Calculated properties

1. Bi6SiTe10 (No. 166): r²SCAN+rVV10 (remark: has imaginary modes) ωLO,max at Γ 223 cm⁻¹